Calculated properties

Within DFT-LDA, Sn3TiS4Te2Se2 in Cm is found to have a volume of 25.0 Å³/atom. The neutral O vacancy (site 4 of 4) in ordered Sn0.5Si0.5HfO4 in Imm2 (vs. pure elements, 24 atoms/cell) was studied in MACE-MPA-0 (machine-learned potential), where its defect formation energy equals 4.19 eV. Experiment gives Mg (P63/mmc) a mean surface energy of 0.79 J/m². a hcp Mg(0001) slab in P63/mmc (t_film = 10.3 Å) was studied in EAM (force field), where its surface energy equals 0.36 J/m2. A Cd atom occupying an Au lattice site in AgAu in R-3m (x_Cd = 25%) was studied in rSCAN, where its density of states within about 0.4 eV of the Fermi level equals 0.282 states/eV per atom. As measured, ZnO (P63mc) has an ionisation energy of 7.3 eV (n-type, depends on adsorbed gases). Within PBE0@PBE, the (110) surface of ZnO in F-43m (8.2 Å film) is found to have an ionization energy of 7.87 eV. A neutral Ca interstitial in CaCN2 in R-3m (32-atom cell, from the pure elements) was studied in PET-OMat-S (machine-learned potential), where its defect formation energy equals 2.02 eV. Within DFT (PBEsol), a neutral Si-on-Ni antisite (next to 2 Co, 4 Ge, 2 Ni and 2 Si) in CoNi3SiGe3 in Pm (32-atom cell) is found to have a density of states within about 0.4 eV of the Fermi level of 0.365 states/eV per atom. In substituting for Si in 3C-SiC in F-43m (1 in 27) was studied in r2SCAN+D3(BJ)-ATM, where its substitution energy equals 4.63 eV. Within DFT (PBE), the (100) surface of CuNbO3 in C2/m (5.1 Å film) is found to have a surface energy of 0.19 J/m2. Within PET-OMat-S+D3(BJ) (machine-learned potential), Cd substituting for Bi in NaBiF4 in R-3m (1 in 4) is found to have a substitution energy of 2.50 eV. In the lab, Al2O3 (phase not stated) shows a mean surface energy of 0.905 J/m² (face). Within r2SCAN meta-GGA, the (11-20) surface of Al2O3 in R3m (4.5 Å film) is found to have a surface energy of 1.69 J/m2. A neutral C-on-Si antisite (3-fold site) in Ge5Si2C5 in Pm (24-atom cell, from the pure elements) was studied in DFT-LDA (remark: doubtful: it includes the strain energy of another functional's geometry), where its defect formation energy equals 3.86 eV. An atomically thin sheet of BiScSb2Te6 in Cm (3L) was studied in HSE06 hybrid DFT (remark: doubtful), where its ionization energy equals 5.81 eV. Ga substituting for Cd in MgCdZnO3 in P21/m (1 in 4) was studied in r2SCAN meta-GGA, where its substitution energy equals 0.41 eV. Within SCAN, a neutral C vacancy (site 1 of 2) in Ta6C2N in P312 (27-atom cell) is found to have a density of states within about 0.4 eV of the Fermi level of 0.411 states/eV per atom. Within SevenNet-l3i5 (machine-learned potential), ScLuSi2O7 in C2 is found to have an energy of formation of -3.22 eV/atom. The (0001) surface of D019 Ti3Ga in P63/mmc (20.7 Å film) was studied in r2SCAN meta-GGA, where its work function equals 4.13 eV. An atomically thin sheet of ZnI2 in P42/nmc (2L) was studied in DFT-LDA, where its electron affinity equals 3.50 eV. a β-Ge3N4(0001) slab in P63/m (t_film = 4.7 Å) was studied in HSE06@PBE, where its ionization energy equals 6.93 eV. Within GW (G0W0 from PBE), ellisite (Tl3AsS3) in R3m is found to have a theoretical band gap of 1.60 eV. Within optB88-vdW, ordered Hf1.5Ti1.5CN2 in Cm is found to have a density of states within about 0.4 eV of the Fermi level of 0.308 states/eV per atom. Within r2SCAN meta-GGA, ordered Sc0.75Ga0.25N in I4/mmm is found to have an energy of formation of -1.63 eV/atom. an ordered In0.5Sc0.5N(010) slab in Cm (t_film = 3.5 Å) was studied in DFT (PBEsol), where its surface energy equals 1.35 J/m2. Within PW91, a Si atom occupying a P lattice site in cristobalite-like BPO4 (1-in-5 replacement) (remark: doubtful: it includes the strain energy of another functional's geometry) is found to have a substitution energy of 0.92 eV.